Calculated properties

Formula	Space group	System	Functional	Remark	Result	measured
InTlBi2	P3m1	-	PBEsol	-	average volume per atom 39 Å³/atom	-
KMgH3	Pm-3m	+1.5% biaxial strain in the (001) plane, other dimensions held	PBEsol	without LO-TO splitting	ω_max(Γ) 1217 1/cm	-
Ti2Co2NiSi4	P3m1	under biaxial strain of -0.75% in the (11-20) plane	MACE-MPA-0 (machine-learned potential)	-	average volume per atom 14 Å³/atom	-
InBiGaAlSb4	Aem2	-	r2SCAN	-	unit-cell edge length a 9.081 Å; b 9.081 Å; cell length c 13.26 Å; crystallographic density Dx 5.513 g/cm3; mean nearest-neighbour distance 2.755 Å; minimum first-shell coordination distance d_min of Ga 2.695 Å	-
zinc-blende SiGe	-	-	LDA	-	theoretical bandgap 0.4 eV	Si0.5Ge0.5 (alloy, amorphous): optical gap 1.43 eV (film, hydrogenated a-Si,Ge:H, about 50 at.% Ge, magnetron sputtered, Tauc plot)
titanium nitride (TiN)	-	under biaxial strain of +1.5% in the (001) plane	GFN1-xTB (tight binding)	-	energy relative to the unstrained structure 5.587 meV atom⁻¹; mean biaxial stress (tension positive) 5.313 GPa	-
Ga4Se3S	Cm	-	HSE06@PBE	-	theoretical bandgap 1.9 eV	-
Mn4HgPb	P-6m2	-	WC	-	average DOS within approximately ±0.2 eV of the Fermi level 0.900 states/eV per atom; spin polarization near the Fermi level 16.50 %; largest atomic spin magnetic moment 3.388 μB	-
Pt2SSe3	P3m1	-	r2SCAN	-	average DOS within approximately ±0.4 eV of the Fermi level 0.195 states/eV per atom	-
InBN2	R3m	pressure: 2.5 GPa	HSE06@PBE	-	theoretical minimum direct energy gap 1.933 eV	-
GeSi5N8	I-4	under biaxial strain of -0.8% in the (001) plane	PBE	-	unit-cell edge length a 6.484 Å; cell length c 6.641 Å; crystallographic density Dx 3.868 g/cm3; mean nearest-neighbour distance 1.753 Å; minimum first-shell coordination distance d_min of N 1.735 Å; distance from nitrogen to the furthest atom in its first coordination sphere 1.843 Å	-
Ta3NbC4	R-3m	+3% biaxial strain in the (0001) plane, other dimensions held	PET-MAD-S 1.6 (machine-learned potential)	-	energy relative to the unstrained structure 33.63 meV atom⁻¹; mean biaxial stress (tension positive) 15.52 GPa	-